Computed values

Compound  Space group  Functional  Remark  Net moment [μB per atom]
LaNi2Ge2  C2/c  r2SCAN  -  0.00
orthorhombic Cd2MgSe3  No. 44  r²SCAN+rVV10  -  0.00
VW2MnB4  Imm2  r2SCAN  -  0.00
hexagonal dinickel silicide  -  r2SCAN  -  0.00
AgZnGaTe3  Cm  r2SCAN  -  0.00
B20-type rhodium germanide  -  r2SCAN  -  0.00
BiScTe3  R3m  r²SCAN+rVV10  -  0.00
Ni21Ga2B6  Fm-3m  r2SCAN  the magnetic order is undecided  0.07
hexagonal YBaSi4N7  No. 186  HSE06  -  0.00
triclinic AsTeSe2  No. 1  HSE06  -  0.00
trigonal Ga2Mg2Se5  No. 164  r²SCAN+rVV10  -  0.00
orthorhombic Ga4P3N  No. 38  r²SCAN+rVV10  -  0.00
orthorhombic RhThC2  No. 38  r2SCAN  -  0.00
orthorhombic SnAg2Tl2Te4  No. 42  r2SCAN  -  0.00
monoclinic Bi4CaS7  No. 12  r²SCAN+rVV10  -  0.00
rhombohedral Bi3Au8La  No. 160  r2SCAN  -  0.00